DFT results

According to PBEsol (partly with r2SCAN force constants) + T-matrix and Boltzmann transport, the Fe_i defect in 4H-SiC (4H, q = -2, without phonon-carrier scattering, n_def = 1×10²⁰ cm⁻³) (remark: the same calculation in r2SCAN missed its lab check on dopants that give free carriers; the defect's scattering is probably a little low; from a small supercell, whose images affect the defect strongly) has a mean inverse phonon lifetime at 2 THz from defect-induced force-constant changes alone of 0.14 ns⁻¹, a mean inverse phonon lifetime at 3 THz from defect-induced force-constant changes alone of 0.69 ns⁻¹, a mean inverse phonon lifetime at 4 THz from defect-induced force-constant changes alone of 2.1 ns⁻¹, a mean inverse phonon lifetime at 6 THz from defect-induced force-constant changes alone of 11 ns⁻¹, a mean inverse phonon lifetime at 8 THz from defect-induced force-constant changes alone of 75 ns⁻¹ and a mean inverse phonon lifetime at 12 THz from defect-induced force-constant changes alone of 66 ns⁻¹.